DFT results

Formula & Symmetry & Theory & Result \\
\hline
monoclinic Zr(Se2O5)(SeO4) & Cc & r2SCAN + SOC & spin-splitting energy ΔE (VB) 0.00 meV; conduction-electron spin splitting 15 meV \\
triclinic C11H16Cl2N2OPdS & P-1 & HSE06 & calculated minimum direct band gap 3.55 eV; bandgap calculated with spin–orbit coupling (SOC) 3.50 eV \\
cubic dicesium lithium chromicyanide & Fm-3m & r²SCAN & mean-field ordering temperature 4.0 K; Curie-Weiss temperature θ_CW -12 K; magnon energy bandwidth 1.4 meV; maximum magnon velocity 1.1 km/s \\
orthorhombic LaCo2Al5 & Immm & r²SCAN & density of states at the Fermi level 0.53 per eV per atom \\
rhombohedral Ce2Cu5Zn2 & R-3m & r²SCAN & number of electrons in occupied 3d states per Zn atom 9.9; band center ε_3d − E_F of occupied Zn states -7.38 eV \\
tetragonal Mg2As & I4/mmm & r²SCAN & unscreened Drude ħω_p 2.39 eV; unscreened plasma energy (minimum over polarisation directions) 1.86 eV; energy of the lowest plasmon mode 0.64 eV; interband absorption onset energy 1.10 eV; width of the transparent region above the plasmon frequency 0.45 eV; opaque-surface solar absorptance α_sol 58 % \\
rhombohedral Na2LiInI6 & R3 & r2SCAN+rVV10 & average volume per atom 35.6 Å³/atom \\
monoclinic RaSr2Mn2Si4O14 & C2 & r2SCAN+U & B/G 2.39; longitudinal wave speed c_L 5.87 km/s; sound velocity v_T (shear mode) 3.04 km/s; mean sound speed 3.41 km/s; Debye temp. 432 K; minimum phonon thermal conductivity 1.2 W m-1 K-1 \\